Simulation summary

compound & space group & functional & spectral reflectance R(λ) at 450 nm [%] & spectral reflectance R(λ) at 550 nm [%] & spectral reflectance R(λ) at 633 nm [%] & spectral reflectance R(λ) at 650 nm [%] \\
\hline
Y5Ga2Bi & I4/mcm, no. 140 & r²SCAN & 35 & 44 & 49 & 50 \\
Sr2Ga5Ge & Cmcm, no. 63 & r²SCAN & 60 & 56 & 55 & 55 \\
Zr4AuAlN2 & P-6m2, no. 187 & r²SCAN & 51 & 53 & 52 & 52 \\
Sc5Ni2PtIn2 & P4/mbm, no. 127 & r²SCAN & 51 & 49 & 51 & 52 \\
CuSc2Se4 & Fd-3m, no. 227 & r²SCAN & 36 & 25 & 18 & 18 \\
Hf3GaCN & P-3m1 & r²SCAN & 52 & 54 & 54 & 54 \\
Mn2Rh & Cmcm, no. 63 & r²SCAN & 58 & 58 & 60 & 60 \\
Ag6Sn & R-3m, no. 166 & r²SCAN & 61 & 64 & 70 & 72 \\